Calculated properties

With r2SCAN+U, we obtain for cubic Ni<sub>2</sub>O<sub>7</sub>Y<sub>2</sub> (space group Fd-3m, no. 227) an average Y Bader charge of 2.24 e, an average Ni Bader charge of 1.57 e and an average O Bader charge of -1.09 e.

With r²SCAN, we obtain for tetragonal Nb<sub>2</sub>TaTi (space group P4/mmm, no. 123) an average Bader volume of Ti of 12.8 Å³, an average Bader volume of Ta of 19.2 Å³ and an average Bader volume of Nb of 19.8 Å³.

Calculations on triclinic As<sub>2</sub>PdSi<sub>3</sub> (space group P1, no. 1) with HSE06 yield a computed bandgap energy of 0.1 eV.

Calculations on CsPdF3 (space group Pm-3m) with HSE06 yield a computed min. direct gap of 4.00 eV.

With r2SCAN+U shifted to the HSE06 gap, we obtain for o-MnO<sub>3</sub>Tb an index of refraction for a-polarized light (589 nm) of 2.40, a b-axis refractive index at 589 nm of 2.29 and a RI at 589 nm (along c) of 2.50.

With r2SCAN shifted to the HSE06 gap, we obtain for tetragonal CuF<sub>3</sub>K (space group P4/mbm, no. 127) a photon energy hν at the 1 per micron onset of direct absorption of 4.46 eV, a computed blueshift of the absorption onset from the bandgap of 0.04 eV, a photon energy hν at the 10 per micron onset of direct absorption of 4.46 eV, a direct optical absorption coefficient α at λ = 589 nm of 0.00 per μm and a theoretical maximum power conversion efficiency of a 0.5 μm thick solar cell from direct absorption of 0.0 %.

Calculations on monoclinic Cs<sub>2</sub>Hg<sub>2</sub>STe<sub>2</sub> (space group C2/m, no. 12) with HSE06 yield a computed min. direct gap of 1.61 eV, a computed band-gap energy (incl. SOC) of 1.09 eV and a computed E<sub>g</sub>^dir (with SOC) of 1.45 eV.

Calculations on orthorhombic La<sub>2</sub>Ni<sub>2</sub>Rh (space group Immm, no. 71) with r²SCAN yield an imaginary part of the interband dielectric function at 0.5 eV of 51, an imaginary part of the interband dielectric function at 0.75 eV of 33, an imaginary part of the interband dielectric function at 1 eV of 34, an imaginary part of the interband dielectric function at 1.25 eV of 27, an imaginary part of the interband dielectric function at 1.5 eV of 24 and an imaginary part of the interband dielectric function at 2 eV of 25.

Calculations on NaBaNiH3 (space group P63/mmc) with r²SCAN yield a principal EFG component V<sub>zz</sub> at the H site of 0.91 ×10²¹ V/m², an electric field gradient asymmetry η at the hydrogen nucleus of 0.08, an absolute value of the nuclear quadrupole coupling constant of hydrogen of 0.063 MHz and a highest-frequency H NQR line of 0.049 MHz.

With r²SCAN, we obtain for trigonal Ga<sub>2</sub>Ir<sub>2</sub>LaMg (space group P-3m1, no. 164) a principal EFG component V<sub>zz</sub> at the La site of -10.8 ×10²¹ V/m², an electric field gradient asymmetry η at the lanthanum nucleus of 0.00, an absolute value of the nuclear quadrupole coupling constant of lanthanum of 53.9 MHz, a highest-frequency La NQR line of 11.6 MHz, a principal EFG component V<sub>zz</sub> at the Mg site of 0.51 ×10²¹ V/m² and an electric field gradient asymmetry η at the magnesium nucleus of 0.00.

Calculations on Sc2Ni2Rh4C (space group I4/mmm) with r²SCAN yield a principal EFG component V<sub>zz</sub> at the Sc site of -0.77 ×10²¹ V/m², an electric field gradient asymmetry η at the scandium nucleus of 0.00, an absolute value of the nuclear quadrupole coupling constant of scandium of 4.09 MHz, a highest-frequency Sc NQR line of 0.876 MHz, a principal EFG component V<sub>zz</sub> at the Ni site of 2.53 ×10²¹ V/m² and an electric field gradient asymmetry η at the nickel nucleus of 0.00.

Calculations on Rb3CaAs2O6 (space group P-3m1) with r²SCAN yield a computed energy gap E<sub>g</sub> in the insulating spin channel of 4.30 eV.

Calculations on rhombohedral F<sub>6</sub>PdSn (space group R-3, no. 148) with r²SCAN yield a Pugh's ductility index (B/G) of 1.28, a speed of sound (longitudinal) of 3.27 km/s, a shear wave velocity of 2.02 km/s, an average sound speed v<sub>avg</sub> of 2.23 km/s, a θ<sub>Debye</sub> of 275 K and a minimum lattice thermal conductivity κ<sub>min</sub> of 0.70 W m-1 K-1.

Calculations on orthorhombic Fe<sub>3</sub>MoTa<sub>4</sub> (space group Pmmm, no. 47) with r²SCAN yield a nearest-neighbour bond length d(Ta–Fe) of 2.63 Å and a nearest-neighbour bond length d(Ta–Mo) of 2.69 Å.

Calculations on monoclinic Cr<sub>2</sub>Rh<sub>8</sub>Zn (space group C2/m, no. 12) with r²SCAN yield a V/N of 14 Å3/atom.

With r²SCAN, we obtain for YZr2Rh (space group P4mm) a lightness in the CIE L*a*b* color space of 80, a color coordinate a* of 3, a CIE b* of 5 and a C* of 6.